Calculated properties

Q: What does PBE give for MgZnSn2O6 in R3 (+3% biaxial strain in the (11-20) plane, other dimensions held)?
A: The mean distance to the nearest neighbour is 2.077 Å, the shortest distance from Zn to its first shell of neighbours is 2.058 Å and the longest distance from Zn to its first shell of neighbours is 2.085 Å.

Q: What does PBE give for HfZr2TiN4 in Pmm2, no. 25 (+2% [100] uniaxial strain, lateral dimensions fixed)?
A: The mean distance to the nearest neighbour is 2.231 Å, the shortest distance from Ti to its first shell of neighbours is 2.200 Å and the longest distance from Ti to its first shell of neighbours is 2.245 Å.

Q: What does PBEsol give for a sheet of TaSe2 (-2% in-plane biaxial strain)?
A: The mean distance to the nearest neighbour is 2.572 Å, the height between the outermost atoms is 3.388 Å, the shortest distance from Se to its first shell of neighbours is 2.572 Å and the longest distance from Se to its first shell of neighbours is 2.572 Å.

Task: estimate the PBE result for TiSnS4 in P-4m2, no. 115 (at the lattice parameters of HfSnS4).
Answer: mean distance to the nearest neighbour 2.489 Å and mean distance from the Ti site to its 4 nearest neighbours 2.417 Å

Q: What does PBE give for AlBN2 in P3m1, no. 156 ((0001) biaxial strain, ε_∥ = -4.5%, ε_⊥ = 0)?
A: The mean distance to the nearest neighbour is 1.633 Å, the shortest distance from N to its first shell of neighbours is 1.510 Å and the longest distance from N to its first shell of neighbours is 1.875 Å.

Q: What does PBEsol give for In4Al2As3Sb3 in P3m1, no. 156 (+1.6% [11-20] uniaxial strain, lateral dimensions fixed)?
A: The mean distance to the nearest neighbour is 2.638 Å, the shortest distance from Sb to its first shell of neighbours is 2.671 Å and the longest distance from Sb to its first shell of neighbours is 2.843 Å.

Task: estimate the PBE result for Zr2Ni2ZnGe in Amm2, no. 38 (+2% [010] uniaxial strain, lateral dimensions fixed).
Answer: mean distance to the nearest neighbour 2.619 Å, shortest distance from Zr to its first shell of neighbours 2.807 Å and longest distance from Zr to its first shell of neighbours 3.382 Å

Q: What does r2SCAN give for CoV2Se4 in C2/m, no. 12 (+2% [100] uniaxial strain, lateral dimensions fixed)?
A: The mean distance to the nearest neighbour is 2.426 Å, the shortest distance from Co to its first shell of neighbours is 2.415 Å and the longest distance from Co to its first shell of neighbours is 2.477 Å.

Task: estimate the PBEsol result for a sheet of SnPt4Se10 (+1% biaxial strain in its plane).
Answer: mean distance to the nearest neighbour 2.517 Å, height between the outermost atoms 2.979 Å, shortest distance from Se to its first shell of neighbours 2.502 Å and longest distance from Se to its first shell of neighbours 2.710 Å

Q: What does r2SCAN give for Sn6SeTe5 in P2/m (on the lattice of Pb6SeTe5)?
A: The mean distance to the nearest neighbour is 3.209 Å and the mean distance from the Sn site to its 6 nearest neighbours is 3.239 Å.

Task: estimate the PBE result for YAl2P in P6222, no. 180 (at the lattice parameters of LaAl2P).
Answer: mean distance to the nearest neighbour 2.657 Å and mean distance from the Y site to its 12 nearest neighbours 3.351 Å

Task: estimate the PBEsol result for ferroelectric LiNbO3 (-3% [11-20] uniaxial strain, lateral dimensions fixed).
Answer: mean distance to the nearest neighbour 1.897 Å, shortest distance from Nb to its first shell of neighbours 1.868 Å and longest distance from Nb to its first shell of neighbours 2.138 Å

Q: What does PBEsol give for HgCdOSe in P3m1 (on the lattice of HgZnOSe)?
A: The mean distance to the nearest neighbour is 2.233 Å and the mean distance from the Cd site to its 3 nearest neighbours is 2.158 Å.

Q: What does PBE+D3(BJ) give for PdPtSe2 in C2/m (on the lattice of PdPtTe2)?
A: The mean distance to the nearest neighbour is 2.505 Å and the mean distance from the Se site to its 3 nearest neighbours is 2.518 Å.

Q: What does PBE give for MgAgP in Pnma (+3% biaxial strain in the (001) plane, other dimensions held)?
A: The mean distance to the nearest neighbour is 2.603 Å, the shortest distance from P to its first shell of neighbours is 2.576 Å and the longest distance from P to its first shell of neighbours is 3.109 Å.

Q: What does PBE give for CaCd2As2 in P-3m1, no. 164 ((0001) biaxial strain, ε_∥ = -1.5%, ε_⊥ = 0)?
A: The mean distance to the nearest neighbour is 2.776 Å, the shortest distance from As to its first shell of neighbours is 2.710 Å and the longest distance from As to its first shell of neighbours is 3.044 Å.

Task: estimate the PBEsol result for a sheet of TiS2.
Answer: mean distance to the nearest neighbour 2.405 Å, height between the outermost atoms 2.853 Å, lattice constant a 3.354 Å and mean distance from the Ti site to its 6 nearest neighbours 2.405 Å

Q: What does PBE+D3(BJ) give for WMoS2Te2 in P-6m2, no. 187 (+1% [0001] uniaxial strain, lateral dimensions fixed)?
A: The mean distance to the nearest neighbour is 2.572 Å, the shortest distance from W to its first shell of neighbours is 2.704 Å and the longest distance from W to its first shell of neighbours is 2.704 Å.

Task: estimate the PBE result for Sc2InN3 in Immm (-3.6% uniaxial strain along [100], other dimensions held).
Answer: mean distance to the nearest neighbour 2.214 Å, shortest distance from In to its first shell of neighbours 2.291 Å and longest distance from In to its first shell of neighbours 2.311 Å

Task: estimate the PBEsol result for fct FePt ((001) biaxial strain, ε_∥ = +1.5%, ε_⊥ = 0).
Answer: mean distance to the nearest neighbour 2.678 Å, shortest distance from Pt to its first shell of neighbours 2.678 Å and longest distance from Pt to its first shell of neighbours 2.726 Å

Task: estimate the PBE result for a sheet of GaTe.
Answer: mean distance to the nearest neighbour 2.589 Å, height between the outermost atoms 5.025 Å, lattice constant a 4.128 Å and mean distance from the Te site to its 3 nearest neighbours 2.703 Å

Q: What does PBE give for MgPb2Zn3S6 in P4/mmm, no. 123 (at the lattice parameters of MgPb2Sn3S6)?
A: The mean distance to the nearest neighbour is 2.479 Å and the mean distance from the Zn site to its 6 nearest neighbours is 2.891 Å.

Task: estimate the PBE result for MgAuSn in F-43m, no. 216 (at the lattice parameters of MgCuSn).
Answer: mean distance to the nearest neighbour 2.705 Å and mean distance from the Au site to its 8 nearest neighbours 2.705 Å

Task: estimate the PBEsol result for MoSi3C4 in P3m1, no. 156 (+1.5% shear, axes [11-20] and [1-100]).
Answer: mean distance to the nearest neighbour 1.897 Å, shortest distance from Si to its first shell of neighbours 1.878 Å and longest distance from Si to its first shell of neighbours 1.919 Å